Computed values

[DFT (r2SCAN)] RbCd(SO4)2 in P-3: average QTAIM charge of Rb = 0.92 e, average QTAIM charge of Cd = 1.53 e, average QTAIM charge of S = 4.08 e, average QTAIM charge of O = -1.33 e
[DFT (r2SCAN)] Rb3RuF6 in P-1: average QTAIM charge of Rb = 0.91 e, average QTAIM charge of Ru = 1.78 e, average QTAIM charge of F = -0.75 e